DFT results

We ran PBEsol on HSE06 geometries on a B–H defect pair (B_{Si}–H_{i}) in hafnium silicate in I4_1/amd (charge -1, spin 1/2, about C1 symmetry, nucleus: H with 1 O at 0.97 Å, part of the defect, 2.1 Å from the atom with the most spin) (remark: this charge is never the stable one) and found that its isotropic ¹H HFCC a_iso is 0.00 MHz, its ¹H dipolar hyperfine coupling T (A∥ = a_iso + 2T) is 2.20 MHz and its Voronoi atomic spin population ρ is 0.004 electrons.
We ran PBEsol on HSE06 geometries on a Ta–H defect pair (Ta_{Hf}–H_{i}) in ferroelectric orthorhombic hafnium oxide (charge -1, spin 1/2, about C1 symmetry, nucleus: H with 1 Ta at 1.82 Å and 2 Hf at 2.02 to 2.44 Å, part of the defect, 1.82 Å from the atom with the most spin) (remark: the electron may be partly the host's own) and found that its isotropic ¹H HFCC a_iso is -18.8 MHz, its ¹H dipolar hyperfine coupling T (A∥ = a_iso + 2T) is 6.48 MHz and its Voronoi atomic spin population ρ is 0.052 electrons.
We ran HSE06 on a vacancy–H defect pair (Vac_{Y}–H_{i}) in bixbyite yttrium oxide (charge -1, spin 1/2, on the Y site with 6 O at a mean 2.28 Å, about C1 symmetry, nucleus: H with 1 O at 0.97 Å, part of the defect, 3.84 Å from the atom with the most spin) (remark: this charge is never the stable one) and found that its isotropic ¹H HFCC a_iso is 0.01 MHz, its ¹H dipolar hyperfine coupling T (A∥ = a_iso + 2T) is 1.34 MHz and its Voronoi atomic spin population ρ is -0.001 electrons.
We ran HSE06 on Al on Si's site next to interstitial H in ZrSiO4 in I41/amd (charge -1, spin 1/2, about C1 symmetry, nucleus: H with 1 O at 0.98 Å and 1 Zr at 2.49 Å, part of the defect, 2.49 Å from the atom with the most spin) (remark: this charge is never the stable one) and found that its isotropic ¹H HFCC a_iso is 12.2 MHz, its ¹H dipolar hyperfine coupling T (A∥ = a_iso + 2T) is 4.75 MHz, its Voronoi atomic spin population ρ is 0.020 electrons, its s-orbital spin population in the atom's PAW sphere is 0.003 electrons and its p-projected spin magnetization within the atom's PAW sphere is 0.001 electrons.
We ran DD-PBE0 on HSE06 geometries on Mg on Ti's site next to interstitial H in rutile TiO2 in P42/mnm (charge 0, spin 1/2, about C1 symmetry, nucleus: H with 1 O at 0.98 Å and 1 Ti at 2.37 Å, part of the defect, 3.3 Å from the atom with the most spin) (remark: this charge is never the stable one) and found that its isotropic ¹H HFCC a_iso is 0.12 MHz, its ¹H dipolar hyperfine coupling T (A∥ = a_iso + 2T) is 1.76 MHz and its Voronoi atomic spin population ρ is 0.000 electrons.
When an Y–H defect pair (Y_{Zr}–H_{i}) in HZO in Pc (polar orthorhombic phase, Hf and Zr in alternate (001) planes, charge +1, spin 1/2, about C1 symmetry, nucleus: H with 1 O at 0.97 Å, 1 Hf at 2.43 Å, 1 Zr at 2.43 Å and 1 Y at 2.74 Å, part of the defect, 2.96 Å from the atom with the most spin) is calculated with DD-PBE0 on HSE06 geometries (remark: a lower, rearranged state exists), the isotropic ¹H HFCC a_iso is -0.01 MHz, the ¹H dipolar hyperfine coupling T (A∥ = a_iso + 2T) is 2.40 MHz and the Voronoi atomic spin population ρ is -0.002 electrons.
When a Cl–H defect pair (Cl_{O}–H_{i}) in m-zirconia (charge +1, spin 1/2, on the O site with 3 Zr at a mean 2.09 Å, about C1 symmetry, nucleus: H with 1 O at 0.97 Å and 1 Zr at 2.39 Å, part of the defect, 2.7 Å from the atom with the most spin) is calculated with HSE06 (remark: this charge is never the stable one), the isotropic ¹H HFCC a_iso is 3.30 MHz, the ¹H dipolar hyperfine coupling T (A∥ = a_iso + 2T) is 2.97 MHz, the Voronoi atomic spin population ρ is 0.038 electrons, the s-orbital spin population in the atom's PAW sphere is 0.001 electrons and the p-projected spin magnetization within the atom's PAW sphere is 0.001 electrons.
We ran DD-PBE0 on HSE06 geometries on a vacancy–H defect pair (Vac_{P}–H_{i}) in 3C-gallium phosphide (charge +1, spin 1/2, about Cs symmetry, nucleus: H with 1 Ga at 1.60 Å, part of the defect, 2.79 Å from the atom with the most spin) (remark: this charge is never the stable one) and found that its isotropic ¹H HFCC a_iso is 41.4 MHz, its ¹H dipolar hyperfine coupling T (A∥ = a_iso + 2T) is 5.47 MHz and its Voronoi atomic spin population ρ is 0.110 electrons.
We ran PBEsol on HSE06 geometries on a H–H defect pair (H_{i}–H_{i}) in c-boron nitride (charge +1, spin 1/2, about C3v symmetry, nucleus: H with 1 N at 0.98 Å and 1 B at 1.42 Å, part of the defect, 2.73 Å from the atom with the most spin) (remark: this charge is never the stable one) and found that its isotropic ¹H HFCC a_iso is -4.74 MHz, its ¹H dipolar hyperfine coupling T (A∥ = a_iso + 2T) is 11.0 MHz and its Voronoi atomic spin population ρ is 0.018 electrons.
When Ga on Si's site next to interstitial H in zinc-blende SiGe in F-43m (an ordered alloy, charge -1, spin 1/2, about Cs symmetry, nucleus: H with 1 Si at 1.58 Å and 1 Ge at 1.72 Å, part of the defect, 1.58 Å from the atom with the most spin) is calculated with DD-PBE0 on HSE06 geometries (remark: this charge is never the stable one; probably depends on the cell's size), the isotropic ¹H HFCC a_iso is -23.2 MHz, the ¹H dipolar hyperfine coupling T (A∥ = a_iso + 2T) is 6.91 MHz and the Voronoi atomic spin population ρ is 0.047 electrons.
We ran HSE06 on N on O's site next to interstitial H in theta-Al2O3 in C2/m (charge -1, spin 1/2, on the O site with 3 Al at a mean 1.83 Å, about Cs symmetry, nucleus: H with 1 N at 1.09 Å, part of the defect and with the most spin) (remark: this charge is never the stable one) and found that its isotropic ¹H HFCC a_iso is -1.16 MHz, its ¹H dipolar hyperfine coupling T (A∥ = a_iso + 2T) is 33.8 MHz, its Voronoi atomic spin population ρ is 0.268 electrons, its s-orbital spin population in the atom's PAW sphere is 0.002 electrons and its p-projected spin magnetization within the atom's PAW sphere is 0.022 electrons.
When interstitial H in diamond-cubic Ge in Fd-3m (at the measured lattice, charge 0, spin 1/2, about D3d symmetry, nucleus: H with 2 Ge at 1.67 to 1.68 Å, part of the defect, 1.67 Å from the atom with the most spin) is calculated with PBEsol on HSE06 geometries (remark: this charge is never the stable one; probably depends on the cell's size), the isotropic ¹H HFCC a_iso is -6.95 MHz, the ¹H dipolar hyperfine coupling T (A∥ = a_iso + 2T) is 3.84 MHz and the Voronoi atomic spin population ρ is 0.029 electrons.
When a C–H defect pair (C_{Si}–H_{i}) in zinc-blende silicon carbide (3C polytype, charge 0, spin 1/2, about C3v symmetry, nucleus: H with 1 C at 1.09 Å, part of the defect, 1.65 Å from the atom with the most spin) is calculated with DD-PBE0 on HSE06 geometries, the isotropic ¹H HFCC a_iso is -19.5 MHz, the ¹H dipolar hyperfine coupling T (A∥ = a_iso + 2T) is 17.1 MHz and the Voronoi atomic spin population ρ is 0.039 electrons.